crystal; symmetry; theory; result
monoclinic ScYSi₂O₇; #5; r2SCAN meta-GGA; "Y 4d orbital occupancy per atom 1.1; yttrium 4d band centre (filled states only, valence band top at zero) -2.74 eV; Sc 3d orbital occupancy per atom 1.1; scandium 3d band centre (filled states only, valence band top at zero) -2.70 eV; Si 3p orbital occupancy per atom 0.9; silicon 3p band centre (filled states only, valence band top at zero) -3.97 eV"
hexagonal Ga₃Ag₃Mg₁₀; #189; r2SCAN meta-GGA; "Ag 4d orbital occupancy per atom 9.9; occupied Ag 4d band center relative to the Fermi level -5.56 eV; Ga 4s orbital occupancy per atom 1.7; occupied Ga 4s band center relative to the Fermi level -6.33 eV; Ga 4p orbital occupancy per atom 3.7; occupied Ga 4p band center relative to the Fermi level -2.48 eV"
trigonal In₂Ba₃TeO₉; #164; r2SCAN meta-GGA; "Te 5s orbital occupancy per atom 0.7; tellurium 5s band centre (filled states only, valence band top at zero) -9.79 eV; Te 5p orbital occupancy per atom 1.2; tellurium 5p band centre (filled states only, valence band top at zero) -5.80 eV; O 2p orbital occupancy per atom 5.1; oxygen 2p band centre (filled states only, valence band top at zero) -2.11 eV"
monoclinic C₁₀H₄N₂S₄; #14; r²SCAN+rVV10; "S 3p orbital occupancy per atom 3.7; sulfur 3p band centre (filled states only, valence band top at zero) -4.12 eV"
monoclinic Cr₄Ba₃Na₂F₂₀; #14; r²SCAN+U; "Ba 5p orbital occupancy per atom 6.0; barium 5p band centre (filled states only, valence band top at zero) -10.35 eV; Cr 3d orbital occupancy per atom 3.9; chromium 3d band centre (filled states only, valence band top at zero) -2.11 eV; F 2p orbital occupancy per atom 5.7; fluorine 2p band centre (filled states only, valence band top at zero) -3.59 eV"
orthorhombic CaCuO₅As; #19; r2SCAN meta-GGA; "Cu 3d orbital occupancy per atom 9.0; copper 3d band centre (filled states only, valence band top at zero) -2.85 eV; As 4s orbital occupancy per atom 0.5; arsenic 4s band centre (filled states only, valence band top at zero) -8.77 eV; As 4p orbital occupancy per atom 1.2; arsenic 4p band centre (filled states only, valence band top at zero) -5.06 eV"
monoclinic BiSn₂In₈; #12; r2SCAN meta-GGA; "In 5s orbital occupancy per atom 1.3; occupied In 5s band center relative to the Fermi level -4.59 eV; In 5p orbital occupancy per atom 1.7; occupied In 5p band center relative to the Fermi level -3.56 eV; Sn 5s orbital occupancy per atom 1.5; occupied Sn 5s band center relative to the Fermi level -6.77 eV"
La6NiAs2; P-62m; r²SCAN+rVV10; "La 5d orbital occupancy per atom 2.3; occupied La 5d band center relative to the Fermi level -1.64 eV; La 4f orbital occupancy per atom 0.2; occupied La 4f band center relative to the Fermi level -1.34 eV; Ni 3d orbital occupancy per atom 8.8; occupied Ni 3d band center relative to the Fermi level -2.03 eV"
triclinic US₂O₉; #2; r2SCAN meta-GGA; "O 2p orbital occupancy per atom 4.7; oxygen 2p band centre (filled states only, valence band top at zero) -2.78 eV"
tetragonal GaIr₅Mg₂B₂; #127; r2SCAN meta-GGA; "B 2p orbital occupancy per atom 2.6; occupied B 2p band center relative to the Fermi level -5.25 eV"
tetragonal AgSc₂YC; #123; r2SCAN meta-GGA; "C 2p orbital occupancy per atom 3.5; occupied C 2p band center relative to the Fermi level -2.38 eV"
tetragonal Sn₃AlPt₁₂; #123; r2SCAN meta-GGA; "Sn 5p orbital occupancy per atom 2.5; occupied Sn 5p band center relative to the Fermi level -5.44 eV"